Calculated properties

Pb3TeO6 (P2_1/m) by LDA => average volume per atom 17 Å³/atom
HfNbVSi6 (P2) by rev-vdW-DF2 => E_form -0.4 eV/atom
ZrSnS4, sheet by PBEsol (remark: without LO-TO splitting) => highest Γ-point phonon frequency 350 cm-1
GaBNAs (P-6m2) by PET-MAD-S 1.6+D3(BJ) (machine-learned potential) => average volume per atom 16 Å³/atom